{"compound": "MnRh2NiAl4", "space_group": "Cmmm", "method": "SevenNet-l3i5 (machine-learned potential)", "min. optical phonon freq. at Γ (imag. as negative) [cm-1]": 83.39}
{"compound": "L10 AuAg", "space_group": "P4/mmm", "method": "PBE", "min. optical phonon freq. at Γ (imag. as negative) [cm-1]": 89.64}
{"compound": "ScInAlN3", "space_group": "P3m1", "system": "+1% biaxial strain in the (0001) plane", "method": "PBEsol", "min. optical phonon freq. at Γ (imag. as negative) [cm-1]": 129.9, "average ε∞": 8.301, "n∞ (orientational average)": 2.881, "signed birefringence (nε − nω)": -0.024}
{"compound": "ZrNbCN", "space_group": "P4/mmm", "system": "+3.6% biaxial strain in the (001) plane", "method": "PET-OMat-S (machine-learned potential)", "min. optical phonon freq. at Γ (imag. as negative) [cm-1]": 181.6}
{"compound": "Ba2ZrSnO6", "space_group": "P4/mmm", "system": "+3.6% biaxial strain in the (110) plane", "method": "PBEsol", "min. optical phonon freq. at Γ (imag. as negative) [cm-1]": 54.18, "average ε∞": 4.765, "n∞ (orientational average)": 2.183}
{"compound": "ordered In0.75Ga0.25", "space_group": "Cmmm", "method": "PBEsol", "min. optical phonon freq. at Γ (imag. as negative) [cm-1]": 31.86}
{"compound": "YOs3AlSi", "space_group": "P6_3/mmc", "method": "MACE-MPA-0 (machine-learned potential)", "min. optical phonon freq. at Γ (imag. as negative) [cm-1]": -53.80}
{"compound": "Cu3S2Se", "space_group": "P3m1", "method": "PET-MAD-S 1.6 (machine-learned potential)", "min. optical phonon freq. at Γ (imag. as negative) [cm-1]": 33.73}
{"compound": "t-tellurium", "system": "-1.5% uniaxial strain along [1-100]", "method": "PET-OMat-S+D3(BJ) (machine-learned potential)", "min. optical phonon freq. at Γ (imag. as negative) [cm-1]": 80.20}
{"compound": "SnMoS4", "space_group": "P-6m2", "method": "PET-OMat-S+D3(BJ) (machine-learned potential)", "min. optical phonon freq. at Γ (imag. as negative) [cm-1]": 29.44}
{"compound": "In3Sb3SeTe8", "space_group": "Cm", "method": "PET-OMat-S+D3(BJ) (machine-learned potential)", "min. optical phonon freq. at Γ (imag. as negative) [cm-1]": 30.55}
{"compound": "CoCuAl2", "space_group": "P4/mmm", "method": "MACE-MPA-0 (machine-learned potential)", "min. optical phonon freq. at Γ (imag. as negative) [cm-1]": 132.1}
{"compound": "InBAsSb", "space_group": "R3m", "method": "r²SCAN", "min. optical phonon freq. at Γ (imag. as negative) [cm-1]": 57.02}
{"compound": "ordered AlAs0.5Sb0.5", "space_group": "P-4m2", "method": "LDA", "min. optical phonon freq. at Γ (imag. as negative) [cm-1]": 78.81}
{"compound": "CdZrTa2O8", "space_group": "Cm", "method": "SevenNet-0+D3(BJ) (machine-learned potential)", "min. optical phonon freq. at Γ (imag. as negative) [cm-1]": 74.07}
{"compound": "tetragonal zirconia", "system": "+2.4% biaxial strain in the (001) plane, other dimensions held", "method": "CHGNet 0.3.0 (machine-learned potential)", "min. optical phonon freq. at Γ (imag. as negative) [cm-1]": -76.59}
{"compound": "wurtzite SiGe", "space_group": "P63mc", "system": "-2.4% uniaxial strain along [0001]", "method": "MACE-MPA-0 (machine-learned potential)", "min. optical phonon freq. at Γ (imag. as negative) [cm-1]": 91.32}
{"compound": "h-boron nitride", "system": "-1% biaxial strain in the (0001) plane", "method": "GFN1-xTB (tight binding)", "min. optical phonon freq. at Γ (imag. as negative) [cm-1]": 16.61}
{"compound": "Sb2S3 (antimony trisulfide)", "space_group": "C2/m", "system": "+1.5% biaxial strain in the (001) plane", "method": "r²SCAN+D3(BJ)", "min. optical phonon freq. at Γ (imag. as negative) [cm-1]": 32.04, "average ε∞": 9.464, "n∞ (orientational average)": 3.076, "experiment": "unstrained Sb2S3 (amorphous): refractive index = 2.943 (at 800 nm, ellipsometry); unstrained Sb2S3 (phase not stated): electronic permittivity = 7.2 (single crystal, in the basal plane, 90 K, far-infrared reflectivity)"}
{"compound": "WTe2 (tungsten ditelluride)", "system": "two-dimensional crystal", "method": "LAK", "min. optical phonon freq. at Γ (imag. as negative) [cm-1]": 120.5}
{"compound": "ScLuO3", "space_group": "R32", "method": "PBE", "min. optical phonon freq. at Γ (imag. as negative) [cm-1]": 141.1}
{"compound": "Pt3CoGe2Si2", "space_group": "Pm", "method": "MACE-MPA-0 (machine-learned potential)", "min. optical phonon freq. at Γ (imag. as negative) [cm-1]": 53.79}
{"compound": "Ta2Ti3Si", "space_group": "P6_3/mmc", "method": "PET-OMat-S (machine-learned potential)", "remark": "doubtful: it relaxed to a cell whose proportions differ from the given one's by over 8%", "min. optical phonon freq. at Γ (imag. as negative) [cm-1]": -117.1}
{"compound": "cubic SrTiO3", "space_group": "Pm-3m", "method": "r²SCAN+D3(BJ)", "min. optical phonon freq. at Γ (imag. as negative) [cm-1]": -47.53, "average ε∞": 5.625, "experiment": "electronic permittivity = 6.1 (from refractive index squared)"}
{"compound": "Ba3Mg2Zr3Sb10", "space_group": "Amm2", "method": "PET-MAD-S 1.6 (machine-learned potential)", "min. optical phonon freq. at Γ (imag. as negative) [cm-1]": -28.12}
{"compound": "Na2Li2OSe", "space_group": "R-3m", "method": "PBEsol", "min. optical phonon freq. at Γ (imag. as negative) [cm-1]": -245.3}
{"compound": "FeSi-type ruthenium monosilicide", "system": "-0.75% biaxial strain in the (001) plane", "method": "CHGNet 0.3.0 (machine-learned potential)", "min. optical phonon freq. at Γ (imag. as negative) [cm-1]": 41.71}
{"compound": "SnGe4Si", "space_group": "P3m1", "method": "MACE-MPA-0 (machine-learned potential)", "min. optical phonon freq. at Γ (imag. as negative) [cm-1]": 35.78}
{"compound": "Ni3Pd", "space_group": "R-3m", "method": "EAM (force field)", "min. optical phonon freq. at Γ (imag. as negative) [cm-1]": 72.79}
{"compound": "CO2 (carbon dioxide)", "space_group": "P6_222", "method": "PBE", "min. optical phonon freq. at Γ (imag. as negative) [cm-1]": -234.1}
{"compound": "RbNaHI", "space_group": "P4mm", "system": "+1% uniaxial strain along [001]", "method": "PBE", "min. optical phonon freq. at Γ (imag. as negative) [cm-1]": 34.78, "average ε∞": 2.768, "n∞ (orientational average)": 1.664, "signed birefringence (nε − nω)": -0.054}
{"compound": "Zr3HfO8", "space_group": "P-4m2", "system": "+2.25% biaxial strain in the (001) plane, other dimensions held", "method": "MACE-MPA-0 (machine-learned potential)", "min. optical phonon freq. at Γ (imag. as negative) [cm-1]": -75.28}